monoclinic Mg2PdAu6 [C2/m, monoclinic]
functional: optPBE-vdW
average DOS within approximately ±0.4 eV of the Fermi level: 0.291 states/eV per atom

monoclinic Li5CuO4 [C2/m, monoclinic]
functional: HSE06
V/N: 9 Å³/atom

hexagonal GST-147, point defect Ta_Sb (site 2 of 2), 1 out of 12
functional: rVV10
remark: doubtful: the moment doesn't fit the electron count, so bands are partly filled on this k-mesh
theoretical electronic gap between occupied and empty levels: 0.000 eV

PtAl4Si [P4/mmm], neutral Si vacancy, 24-atom cell
functional: r2SCAN+rVV10
average DOS within approximately ±0.4 eV of the Fermi level: 0.277 states/eV per atom

rhombohedral barium hexafluoroplumbate [R-3, rhombohedral], (11-20) facet, 11.1 Å thick
functional: PBEsol
ionization energy: 9.2 eV

tetragonal strontium thiogallate [I422, tetragonal]
functional: LDA
V/N: 22 Å³/atom

tetragonal Rh2InSi [P4/mmm, tetragonal], point defect Sn_In, 1 out of 8
functional: PET-OMat-S (machine-learned potential)
substitutional energy: 0.5 eV

triclinic BeCdHg3S5 [P1, triclinic]
functional: SevenNet-0 (machine-learned potential)
formation energy from the elements: -0.4 eV/atom